DFT results

[TPSS] defect stannite zinc indium selenide (#121) (remark: doubtful: it includes the strain energy of another functional's geometry): energy relative to the Aem2 structure = -9.220 meV/atom